Task: estimate the revPBE result for wurtzite SiC (initially wurtzite).
Answer: shear modulus (Hill average) 188.3 GPa, Young's modulus (Hill average) 435.9 GPa, elastic constant C11 494.0 GPa, elastic constant C12 98.84 GPa and elastic constant C13 46.01 GPa
As measured, SiC (phase not stated) has a shear modulus of 192 GPa (ceramic, armour-grade tile, density 3.154 g/cm3, ultrasonic) and a Young's modulus of 430 GPa (fibre).

Task: estimate the PBE result for Na2H2SbCl (Pm, No. 6).
Answer: volume 23 Å³/atom

Q: What does CHGNet 0.3.0+D3(BJ) (machine-learned potential) give for In3AlN4 (R3m, No. 160) (biaxial ε_∥ = -0.8%, (0001) plane)?
A: The energy relative to the unstrained cell is 1.062 meV/atom and the mean in-plane stress, positive in tension is -1.563 GPa.

Task: estimate the MACE-MPA-0 (machine-learned potential) result for InAlBi2 (R-3m).
Answer: shear modulus (Hill average) 11.55 GPa, Young's modulus (Hill average) 31.77 GPa, elastic constant C11 59.31 GPa, elastic constant C12 28.37 GPa, elastic constant C13 39.69 GPa and elastic constant C33 46.11 GPa

Task: estimate the LDA result for a 2D form of TiTe2 (remark: doubtful).
Answer: work function 5.0 eV

Task: estimate the PBE result for Ag2LiCl2Br (P3m1) (+1.5% biaxial strain in the (0001) plane).
Answer: energy relative to the unstrained cell 1.092 meV/atom and mean in-plane stress, positive in tension 0.473 GPa

Task: estimate the SevenNet-l3i5 (machine-learned potential) result for RbAu4In6 (P-6m2, No. 187).
Answer: formation energy -0.3 eV/atom

Q: What does PBE0 give for W3MoSe6Te2 (Pmm2) (+1.8% shear strain between [010] and [001])?
A: The calculated band gap is 1.9 eV.